orthorhombic ordered Sr0.5Ca2.5V2O7 (space group Amm2, No. 38)
functional: r2SCAN
remark: doubtful: the cell and its end members may not have kept one structure
ΔE_mix vs. I4/mmm Sr3V2O7 and I4/mmm Ca3V2O7: 9.010 meV/atom

Sr3Ca3V4O14 (space group Cmmm)
functional: HSE06
remark: doubtful: it includes the strain energy of another functional's geometry
ΔE_mix vs. I4/mmm Sr3V2O7 and I4/mmm Ca3V2O7: 8.655 meV/atom